Calculated properties

SevenNet-0 (machine-learned potential) predicts that tetragonal Ba4InO(001) surface (space group I4_1/a) (4.5 Å film) has a surface energy per unit area of 0.19 J m⁻².
HSE06 predicts that Pt7In (space group Fm-3m) has an average DOS within approximately ±0.4 eV of the Fermi level of 0.790 states/eV per atom.
r²SCAN gives Ta3Al2C (space group P4132) a cell length a of 7.063 Å.
GLLB-SC gives rhombohedral Sn2PtSe6 (space group R-3) a m_e* of 0.77 m_0.
PBEsol gives monoclinic La2PdGe2(010) surface (space group C2/m) (6.6 Å film) a surface energy per unit area of 1.30 J m⁻².
PET-OMAD-S (machine-learned potential) predicts that the neutral arsenic vacancy (site 4 of 5) in monoclinic In2Ga4As5Sb (space group Pm) (48-atom cell, from the pure elements) has a formation enthalpy of 2.26 eV.
r²SCAN predicts that orthorhombic HfMoGe(001) surface (space group Pnma) (4.1 Å film) has an average DOS within approximately ±0.2 eV of the Fermi level of 0.869 states/eV per atom.
HSE06 predicts that tetragonal SrMg2AuGa(100) surface (space group I4mm) (8.9 Å film) has a work function φ of 3.36 eV.
r2SCAN+SOC predicts that a neutral platinum antisite on the gold site in tetragonal Ca2PtAuN (space group P4/mmm) (30-atom cell) has an average DOS within approximately ±0.4 eV of the Fermi level of 0.392 states/eV per atom.
HSE06 predicts that hexagonal lithium niobite (LiNbO2) (space group P6_3/mmc) has a computed widest band gap in the vicinity of the Fermi level of 2.424 eV and a computed highest occupied to lowest unoccupied eigenvalue gap of 2.424 eV.
r2SCAN+SOC gives BaCuSi (space group P4/nmm) a computed E_g of 0.00 eV.
GW (G0W0 from r2SCAN) gives CdMg2O3 (space group Cmc21) a computed E_g of 3.04 eV.